DFT results

- Ag5Si in Amm2: MS-B86bl average DOS within approximately ±0.4 eV of the Fermi level 0.322 states/eV per atom
- HfPb2 in P4/nmm: r2SCAN density ρ 12.60 g/cm³, average nearest-neighbor distance 3.063 Å, unit-cell parameter a 4.268 Å, unit-cell parameter c 8.579 Å, d_avg (Pb site to first-shell neighbours) 3.110 Å
- NaScBi2O6 in R3, (0001) biaxial strain, ε = -1.5%: MACE-MPA-0 (machine-learned potential) ΔE vs. the undeformed cell 4.169 meV atom⁻¹, mean in-plane stress σ_∥ (positive = tensile) -3.092 GPa
- CaGaAlSe2S2 in P2_1, (010) biaxial strain, ε = +0.8%: r2SCAN strain perpendicular to the (010) plane -0.365 %
- HfZr2S2Se4 in P3m1: LDA (remark: doubtful: it includes the strain energy of another functional's geometry) E_form -1.45 eV atom⁻¹
- cadmium carbodiimide in R-3m, (0001) biaxial strain, ε = -1%: PET-MAD-S 1.6 (machine-learned potential) ΔE vs. the undeformed cell 1.055 meV atom⁻¹, mean in-plane stress σ_∥ (positive = tensile) -1.294 GPa
- Mo8NbW in P-1: PBEsol (remark: without LO-TO splitting) highest-frequency Γ mode without LO–TO splitting 274 cm-1
- Zn5Ge in C2/m, lattice fixed to that of Pd5Ge: HSE06 lowest q = 0 optical phonon frequency ν_opt (minus sign if imaginary) -69.96 cm-1
- KBaTa2O6 in Fm-3m: PBEsol average volume per atom 13.1 Å3/atom
- Na2In2OSe3 in C2, lattice fixed to that of Na2Ga2OSe3: PBEsol (remark: doubtful) direction-averaged optical dielectric constant 5.861, direction-averaged n(0) 2.421
- CuAuZnGeS4 in I-4: PBEsol E_form -0.37 eV atom⁻¹
- Ir2RhCu in Pmm2, lattice fixed to that of Ir2RhPt: WC average DOS within approximately ±0.2 eV of the Fermi level 1.140 states/eV per atom, mean magnitude of the group velocity on the Fermi surface 3.176 10⁵ m/s
- Ag2TlBiI4Br2 in P1: PBEsol m_e* 0.42 m_e
- ordered Cs0.5Rb0.5AlS2 in C2: optB88-vdW calculated energy gap 3.35 eV
- HgN2 in C2/m: PBEsol (remark: without LO-TO splitting) highest-frequency Γ mode without LO–TO splitting 2375 cm-1
- TiTaS3Se in P3m1, lattice fixed to that of HfTaS3Se: r2SCAN+rVV10 average nearest-neighbor distance 2.488 Å, mean Ti-site bond distance (CN = 6) 2.501 Å
- V5RhSi2 in P-4m2, lattice fixed to that of V5RhGa2: r2SCAN average DOS within approximately ±0.2 eV of the Fermi level 0.701 states/eV per atom
- KTlCu2Br4 in I222: MACE-MPA-0 (machine-learned potential) E_form -0.91 eV atom⁻¹
- ordered Rb0.5K1.5NaSb in P3m1: PBEsol E_form -0.43 eV atom⁻¹
- BeCd2ZnTe4 in R3m: r2SCAN average volume per atom 30.3 Å3/atom
- RbAu3S2 in P-3m1: PBEsol (remark: doubtful: two programs disagree under PBEsol) m_e* 0.38 m_e
- In2BPSb2 in I-4m2: PBEsol elastic Debye temperature θ_D 256.3 K
- SrPt2B2N in I4/mmm, at 5 GPa: r2SCAN+SOC calculated energy gap 0.00 eV
- SrPbHf2O6 in Imm2: r2SCAN shear sound speed (polycrystalline) 3.091 km/s, elastic Debye temperature θ_D 428.8 K
- CdV2O6 in Amm2: SOGGA E_form -2.01 eV atom⁻¹
- Li2Be2PBi in P4mm: PET-OMat-S (machine-learned potential) C44 29.47 GPa, VRH Poisson's ratio 0.322, isotropic aggregate V_P 4.011 km/s, shear sound speed (polycrystalline) 2.053 km/s, elastic Debye temperature θ_D 271.1 K
- MgBe2ZnS4 in P-42m, +2% biaxial strain in the (001) plane, other dimensions held: r2SCAN lowest q = 0 optical phonon frequency ν_opt (minus sign if imaginary) 120.2 cm-1
- Ti8Ni2AgPd in I4/mmm: BEEF-vdW average DOS within approximately ±0.4 eV of the Fermi level 0.828 states/eV per atom
- ZnVGe in P4/nmm: r2SCAN+D3(BJ)-ATM calculated energy gap 0.00 eV
- ordered Ba0.5Ca0.5MgIn in P-3m1: LAK calculated energy gap 0.00 eV
- RbMgBi in P4/nmm, (110) biaxial strain, ε = -0.75%: HSE06 average volume per atom 35.7 Å3/atom
- CdZn5Te6 in P3m1: PET-OMat-S+D3(BJ) (machine-learned potential) average volume per atom 29.2 Å3/atom